manganese at a Σ7 (321)[-111] symmetrical tilt grain boundary in body-centered cubic molybdenum, substituting for Mo, 1.08 solute atoms per nm² | r2SCAN (remark: the functionals differ on the solute's moment) | moment on the Mn solute atom 2.77 μ_B